{"compound": "ferroelectric Pca2_1 Hf0.5Zr0.5O2(001) film sandwiched between Nb-terminated NbN(111) electrodes under short-circuit conditions", "system": "8 cation planes thick, ordered alloy, rock-salt NbN strained to fit the film, abrupt single-domain model, polarization counted from cubic fluorite, polarized from bottom to top, with one O moved from the film's outermost layer into the electrode at the top interface, one per 79 Å², neutral cell, planes counted from the interface that the polarization points away from", "method": "r²SCAN+rVV10", "remark": "not checked against measurements; an electrode reconstructed", "density of states at the Fermi level in cation plane 7 [per eV per cation]": 0.026, "density of states at the Fermi level in cation plane 8 [per eV per cation]": 0.16}